{"compound": "m-HfO2", "system": "complex formed by a carbon atom occupying an oxygen lattice site and a calcium atom occupying a hafnium lattice site, q = +2, 3-coordinate O site, point group C1", "method": "PBEsol at r2SCAN's lattice", "mean separation of the defect's carbon atom from 2 neighbouring oxygen atoms [Å]": 1.317}
{"compound": "beta-Ga2O3", "space_group": "C2/m", "system": "carbon in an interstitial position, q = +2, point group C1", "method": "DFT-r2SCAN", "mean separation of the defect's carbon atom from 2 neighbouring oxygen atoms [Å]": 1.286, "net integrated spin magnetization [μB]": 0}
{"compound": "alpha-quartz O2Si", "system": "complex formed by a carbon atom occupying an oxygen lattice site and a carbon atom occupying a silicon lattice site, q = +2, point group C1", "method": "RPBE at r2SCAN's lattice", "mean separation of one of the defect's two carbon atoms from 2 neighbouring oxygen atoms [Å]": 1.270, "smallest bond length r(C–O) at the defect centre [Å]": 1.262}